With r²SCAN+rVV10, we obtain for Ba$_2$ZrO$_4$ in I4/mmm, #139 a computed E$_{gap}$ of 2.9 eV. With PBE0, we obtain for RbKF$_4$ in P4/nbm, #125 a computed E$_{gap}$ of 5.2 eV. Calculations on AgPaSe$_3$ in Cmcm, #63 with r²SCAN+rVV10 yield a computed E$_{gap}$ of 0.1 eV. With HSE06, we obtain for RbNbBr$_6$ in R$\bar{3}$, #148 a computed E$_{gap}$ of 2.4 eV. Calculations on Rb$_2$In$_4$O$_7$ in P$\bar{3}$1m, #162 with HSE06 yield a computed E$_{gap}$ of 3.0 eV. With r²SCAN+U, we obtain for AlCrO3 in P21/m a computed E$_{gap}$ of 3.0 eV. With HSE06, we obtain for Ba$_2$AcTaO$_6$ in I4/m, #87 a computed E$_{gap}$ of 5.1 eV. With r²SCANh, we obtain for CdHfTeO$_6$ in P$\bar{3}$1c, #163 a computed E$_{gap}$ of 4.4 eV. Calculations on Li2CaTiO4 in I-42m with HSE06 yield a computed E$_{gap}$ of 6.2 eV. Calculations on SiO$_2$ in I2$_1$3, #199 with HSE06 yield a computed E$_{gap}$ of 7.7 eV. Measurements on SiO2 (phase not stated) find a band gap of 9.0 eV (indirect). With an optimally tuned hybrid with spin-orbit coupling, we obtain for pyrochlore Lu$_2$Sn$_2$O$_7$ a computed E$_{gap}$ of 5.2 eV. With HSE06, we obtain for Cs$_2$AgBr$_4$ in I4/mmm, #139 a computed E$_{gap}$ of 0.0 eV.